Computed values

* gaseous ZnEt2(PMe3), name: diethyl(trimethylphosphine)zinc: r2SCAN-D4//ωB97X-D3(BJ) (remark: not checked against measurements; the ion is at best metastable) anion VDE (anion is a weakly bound complex of fragments) 0.43 eV
* gaseous CCl2Br2, name: dibromodichloromethane: CCSD(T)//ωB97X-D3(BJ) (remark: not checked against measurements; spin-contaminated) vertical detachment energy of the anion 2.80 eV
* gaseous HfCl(OH), name: chloro(hydroxo)hafnium: r2SCAN-D4//ωB97X-D3(BJ) (remark: not checked against measurements) vertical detachment energy of the anion 0.89 eV
* gaseous CuCl(PMe3), name: chloro(trimethylphosphine)copper: PBE0-D3(BJ)//ωB97X-D3(BJ) (remark: not checked against measurements; the ion is at best metastable) vertical detachment energy of the anion 0.38 eV
* gaseous B(SiH3), name: (silyl)boron: CCSD(T)//ωB97X-D3(BJ) (remark: not checked against measurements; spin-contaminated) vertical detachment energy of the anion 1.10 eV
* gaseous MnI3, name: manganese triiodide: CCSD(T)//ωB97X-D3(BJ) (remark: not checked against measurements; includes a large, rough spin-orbit shift; probably a little low, as the bonds to iodine come out too short) vertical detachment energy of the anion 4.79 eV
* gaseous InMe(NH3), name: ammine(methyl)indium: CCSD(T)//ωB97X-D3(BJ) (remark: not checked against measurements; the ion is at best metastable) anion VDE (anion is a weakly bound complex of fragments) 0.25 eV
* gaseous Co(C2Me2)(CO)(NO), name: (2-butyne)(carbonyl)(nitrosyl)cobalt: ωB97M-V//ωB97X-D3(BJ) (remark: not checked against measurements; spin-contaminated; not a one-electron transition, so may not be a spectrum's first strong band) vertical detachment energy of the anion 1.37 eV
* gaseous ZrCl(NMe2), name: chloro(dimethylamido)zirconium: PBE0-D3(BJ)//ωB97X-D3(BJ) (remark: not checked against measurements) vertical detachment energy of the anion 0.75 eV
* gaseous Co(OMe), name: methoxocobalt: CCSD(T)//ωB97X-D3(BJ) (remark: not checked against measurements) vertical detachment energy of the anion 1.47 eV
* gaseous SOCl, name: chlorooxosulfur: ωB97M-V//ωB97X-D3(BJ) (remark: not checked against measurements; a ground state's spin is unsure; spin-contaminated) vertical detachment energy of the anion 4.17 eV
* gaseous RuO4, name: ruthenium tetroxide: ωB97M-V//ωB97X-D3(BJ) (remark: not checked against measurements; unsure, as CCSD(T) disagrees; the double hybrid and the other functionals disagree) vertical detachment energy of the anion 3.53 eV
* gaseous TeOCl, name: chlorooxotellurium: ωB97M-V//ωB97X-D3(BJ) (remark: not checked against measurements; a ground state's spin is unsure) vertical detachment energy of the anion 2.35 eV
* gaseous Cu(dmap)2, name: bis(1-dimethylamino-2-propoxo)copper: ωB97M-V//ωB97X-D3(BJ) (remark: not checked against measurements; the double hybrid and the other functionals disagree) vertical detachment energy of the rearranged anion 2.85 eV
* gaseous ZrF(NH2), name: amidofluorozirconium: r2SCAN-D4//ωB97X-D3(BJ) (remark: not checked against measurements) vertical detachment energy of the anion 0.60 eV
* gaseous Si2HCl5, name: pentachlorodisilane: CCSD(T)//ωB97X-D3(BJ) (remark: not checked against measurements) vertical detachment energy of the anion 2.45 eV